{"formula": "Mg2Zn6S5Se3", "sg": "P3m1", "case": "Al substituting for Zn (site 3 of 6), 1 in 18", "xc": "DFT (PBEsol)", "ΔE_sub [eV]": 0.95}
{"formula": "GaInN₃Sc", "sg": "#156", "case": "Zr replacing Sc (ZrSc) (site 2 of 2), 1-in-6 replacement", "xc": "SevenNet-l3i5 (machine-learned potential)", "ΔE_sub [eV]": 0.14}
{"formula": "In3N2P", "sg": "P1", "case": "Ge substituting for N (site 3 of 4), 1 in 8", "xc": "optB86b-vdW", "remark": "doubtful: it includes the strain energy of another functional's geometry", "ΔE_sub [eV]": 0.85}
{"formula": "VRh3", "sg": "Pm-3m", "case": "Nb substituting for V, 1 in 8", "xc": "MACE-MPA-0 (machine-learned potential)", "ΔE_sub [eV]": -0.53}
{"formula": "ordered Ge₀.₇₅Si₀.₂₅", "sg": "#156", "case": "As replacing Si (AsSi) (site 1 of 4), 1-in-12 replacement", "xc": "rVV10", "remark": "doubtful: it includes the strain energy of another functional's geometry", "ΔE_sub [eV]": 0.43}
{"formula": "CaPd2NiGa4", "sg": "R-3m", "case": "Pt substituting for Pd, 1 in 8", "xc": "HSE06 hybrid DFT", "ΔE_sub [eV]": -0.23}
{"formula": "CdHg₂Te₃", "sg": "#6", "case": "Zn replacing Cd (ZnCd) (site 1 of 2), 1-in-4 replacement", "xc": "HSE06 hybrid DFT", "ΔE_sub [eV]": 0.03}
{"formula": "In₂Pt₉Zn", "sg": "#123", "case": "Cd replacing In (CdIn), 1-in-4 replacement", "xc": "DFT (PBEsol)", "ΔE_sub [eV]": 0.77}
{"formula": "CaGe₂Rh₂Sr", "sg": "#99", "case": "Ta replacing Ca (TaCa), 1-in-4 replacement", "xc": "PET-OMAD-S (machine-learned potential)", "ΔE_sub [eV]": 2.11}
{"formula": "IrNi7", "sg": "Fm-3m", "case": "Ru substituting for Ir, 1 in 4", "xc": "SOGGA", "remark": "doubtful: it includes the strain energy of another functional's geometry", "ΔE_sub [eV]": 0.56}
{"formula": "Al₅As₈Ga₂In", "sg": "#8", "case": "Tl replacing Al (TlAl) (site 1 of 5), 1-in-10 replacement", "xc": "PET-OMAD-S+D3(BJ) (machine-learned potential)", "ΔE_sub [eV]": 1.31}
{"formula": "Al₂AuZr", "sg": "#123", "case": "Pd replacing Au (PdAu), 1-in-8 replacement", "xc": "DFT (PBEsol)", "ΔE_sub [eV]": -0.24}
{"formula": "NbRhSi", "sg": "Pnma", "case": "Pt substituting for Rh, 1 in 8", "xc": "GAM", "remark": "doubtful: it includes the strain energy of another functional's geometry", "ΔE_sub [eV]": 0.29}
{"formula": "In2AlSb3", "sg": "P1", "case": "Se substituting for Sb (next to 3 Al, 1 In and 2 Sb), 1 in 18", "xc": "WC", "remark": "doubtful: it includes the strain energy of another functional's geometry", "ΔE_sub [eV]": -0.56}
{"formula": "CrFO₄Y", "sg": "#12", "case": "Br replacing O (BrO) (site 1 of 3), 1-in-16 replacement", "xc": "r2SCAN+rVV10", "ΔE_sub [eV]": 1.93}
{"formula": "GaMg₂N₄Sb", "sg": "#31", "case": "Co replacing Ga (CoGa), 1-in-4 replacement", "xc": "r2SCAN+rVV10", "ΔE_sub [eV]": 2.42}
{"formula": "LiMnSb", "sg": "#129", "case": "Se replacing Sb (SeSb), 1-in-8 replacement", "xc": "DFT (PBEsol)", "ΔE_sub [eV]": -0.79}
{"formula": "Cu3Au-type Cu₃Pt", "case": "Ga replacing Pt (GaPt), 1-in-8 replacement", "xc": "PET-OMat-S (machine-learned potential)", "ΔE_sub [eV]": 0.02}
{"formula": "Au₂F₈Mg", "sg": "#12", "case": "S replacing F (SF) (site 1 of 3), 1-in-24 replacement", "xc": "SevenNet-0 (machine-learned potential)", "remark": "doubtful: it includes the strain energy of another functional's geometry", "ΔE_sub [eV]": 2.82}
{"formula": "fergusonite yttrium orthoniobate", "case": "In replacing Nb (InNb), 1-in-4 replacement", "xc": "DFT (PBEsol)", "ΔE_sub [eV]": 8.70}
{"formula": "As₂La₄SbTe", "sg": "#10", "case": "Br replacing Te (BrTe), 1-in-4 replacement", "xc": "SCAN+rVV10", "remark": "doubtful: it includes the strain energy of another functional's geometry", "ΔE_sub [eV]": -0.22}
{"formula": "BaGe₂Rh₃", "sg": "#191", "case": "Y replacing Ba (YBa), 1-in-6 replacement", "xc": "HSE06 hybrid DFT", "ΔE_sub [eV]": -0.77}
{"formula": "CsI₆RbSn", "sg": "#216", "case": "Ga replacing Sn (GaSn), 1-in-4 replacement", "xc": "DFT (PBEsol)", "ΔE_sub [eV]": 0.63}
{"formula": "Al₃Au₂Y₃", "sg": "#157", "case": "Ni replacing Au (NiAu), 1-in-6 replacement", "xc": "DFT-LDA", "remark": "doubtful: it includes the strain energy of another functional's geometry", "ΔE_sub [eV]": 0.78}